Q: What does LDA give for hexagonal ScBN2 (P-6m2) (same cell size and shape as AlBN2)?
A: The DOS near EF (about ±0.2 eV) is 0.418 states/eV per atom and the average Fermi velocity is 2.866 10⁵ m/s.

Task: estimate the GGA-PBEsol result for Cs2AuPBr6 (P4/mmm) (remark: doubtful: the k-mesh, or the interpolation on it, may be too coarse).
Answer: DOS near EF (about ±0.2 eV) 0.139 states/eV per atom

Task: estimate the r²SCAN result for orthorhombic FeCoNi2 (Pmm2) (uniaxially strained by -1% along [001]).
Answer: DOS near EF (about ±0.2 eV) 0.891 states/eV per atom, average Fermi velocity 2.979 10⁵ m/s, spin polarisation in the vicinity of the Fermi level -68.42 % and maximum local spin moment 2.956 μB

Task: estimate the r²SCAN result for high-temperature LaIr2Si2 (remark: doubtful).
Answer: DOS near EF (about ±0.2 eV) 0.556 states/eV per atom